{"formula": "Ta₃In", "sg": "P4/mmm", "case": "+2.4% uniaxial deformation along [001], cell otherwise fixed", "xc": "SCAN", "density of states N(E) averaged over approximately EF ± 0.2 eV [states/eV per atom]": 0.536, "average vF [10⁵ m/s]": 3.818}